Formula & Symmetry & Case & Method & Remark & Result \\
\hline
CoHfGe & Pnma & biaxially strained by +2.4% in the (001) plane & GGA-PBEsol & doubtful: the average over energy may be far from the value at the Fermi level itself, and can even change the other way & near-Fermi-level density of states (DOS, window half-width ≈ 0.4 eV) 0.709 states/eV per atom \\
Sn$_2$MnO$_2$Cl$_2$ & C2/m & 120° spiral magnetic order & rev-vdW-DF2 & - & magnetic moment 0.0 μ_B/atom \\